With Boltzmann equation in r2SCAN, we obtain for La4O4Se3 (Amm2) an isotropic average of the lattice thermal conductivity at room temperature at the r2SCAN level of 4.5 W/(m·K).
With r2SCAN+rVV10, we obtain for AlCsSbI7 (Cm) a total magnetic moment per atom of 0.00 Bohr magnetons per atom.
With phonons alone in r2SCAN, at 300 K, we obtain for ScIrSb (F-43m) an electronic mean free path ℓ at room temperature calculated with r²SCAN of 4.5 nm.
With r2SCAN+rVV10, we obtain for GaInMgSe4 (I-4) a total magnetic moment per atom of 0.00 Bohr magnetons per atom.
Calculations on Al18W2Sc2Th (Fd-3m) with r2SCAN meta-GGA yield a theoretical density of 4.99 g/cm³, an energy above the convex hull of competing phases of 51 meV per atom, a cohesive energy of 4.39 eV atom⁻¹ and a DOS at EF of 0.48 per eV per atom.
With r2SCAN+rVV10, we obtain for Li2BeF4 (Cmcm) a calculated minimum direct band gap of 7.67 eV.
Calculations on Na2SrC2O6 (R-3) with r2SCAN meta-GGA (remark: without LO-TO splitting) yield a top zone-centre optical mode of 1417 cm⁻¹.
With r2SCAN+rVV10, we obtain for Ni2LaGeP (I4mm) an atomic volume of 16.2 Å³/atom.
With r2SCAN meta-GGA, we obtain for TlAsO4 (I-4) an electron DOS mass of 0.52 mₑ, a minimum directional electron effective mass of 0.49 mₑ, a m*e along the heaviest axis of 0.61 mₑ, an energy of the next band above the CBM at the same k-point, relative to the CBM of 5.00 eV, a hole density-of-states effective mass of 3.20 mₑ and a mh* along the lightest direction of 3.19 mₑ.
Calculations on Zr2CHF (P3m1) with r2SCAN+rVV10 yield an atomic volume of 12.0 Å³/atom.
Calculations on WMoTe4 (P-6m2) with HSE06 hybrid DFT yield an assured hole density-of-states effective mass (HSE06) of 0.39 mₑ and an in-plane averaged mh* at the HSE06 level of 0.52 mₑ.
Calculations on Ge2Te3Br4 (P-3m1) with rev-vdW-DF2 yield an atomic volume of 31.4 Å³/atom.
With r2SCAN meta-GGA, we obtain for Cu2Ga2Te3S (C2) an atomic volume of 24.9 Å³/atom.
Calculations on Mg2ZnIn (Fm-3m) with r2SCAN meta-GGA yield a total magnetic moment per atom of 0.00 Bohr magnetons per atom.
Calculations on AlGa5Mg2Li2 (P4/mmm) (wavelength: 300, thickness: 10) with DFT (PBEsol) yield a smallest principal value of ħω_p of 6.04 eV, a second-highest principal plasma energy divided by the highest of 1, an optical reflectance for 300 nm light of 85 %, a quasi-static Q_LSPR (−ε1/ε2) at 300 nm of 3.17, a L* value of 89 and an a* of -2.
Calculations on CsAuSe (Cmcm) with r2SCAN, of the electrons alone, at long wavelengths yield an optical index n of 2.070 and a birefringence of 0.485.
With r2SCAN, harmonic, we obtain for LaPtSb (F-43m) (element: Pt) a 1D u_rms(Pt) at 298 K (r2SCAN) of 0.132 angstrom.
Calculations on YPS (Pnma) with Boltzmann equation in r2SCAN yield a ratio of coherence conductivity κc to total lattice thermal conductivity κL at room temperature (BTE with the r2SCAN functional) of 3 %, an isotropic average of the lattice thermal conductivity at room temperature at the r2SCAN level of 6.4 W/(m·K), a κL,max/κL,min at room temperature (r2SCAN, BTE) of 2.38, a lowest directional κL at room temperature (r2SCAN, phonon BTE) of 3.61 W/(m·K) and an average phonon linewidth-to-frequency ratio at room temperature from the Boltzmann transport equation with r2SCAN of 0.9 %.
Calculations on CdPt2Y (Fm-3m) with r2SCAN meta-GGA yield a calculated Eg of 0.00 eV.
Calculations on MnCs2GeCl6 (Amm2) with HSE06+D3 yield a maximum local moment m_max of 4.45 μ_B, a μ_0M_s of 0.00 T and an energy of the lowest non-ferromagnetic order relative to the ferromagnetic state of -26 meV per magnetic atom.
Calculations on ScTe (P63/mmc) with r2SCAN meta-GGA yield a smallest principal value of ħω_p of 1.72 eV, a solar absorptivity of a planar surface of 50 %, a quasi-static Q_LSPR (−ε1/ε2) at 633 nm of 0.57, an optical reflectance for 633 nm light of 42 % and a light transmittance τv for a 10-nm-thick layer of 70 %.
With r2SCAN+rVV10, we obtain for BaOHCl (P63mc) a lowest zone-center optical phonon frequency of 31 cm⁻¹, a highest Γ-point phonon frequency including LO–TO splitting of 3757 cm⁻¹ and an average frequency ω_avg of the polar lattice vibrations of 148 cm⁻¹.
Calculations on CaLiI3 (R-3c) (temperature: 300) with PET-OMAD, anharmonic (SCPH), at 300 K (on a structure that the potential relaxed and DFT didn't) yield a mean atomic volume at room temperature by SCPH with a machine-learned force field (MLFF) of 37.13 Å³/atom.
With HSE06 hybrid DFT, we obtain for InAlO3 (P63/mmc) a calculated Eg of 4.06 eV.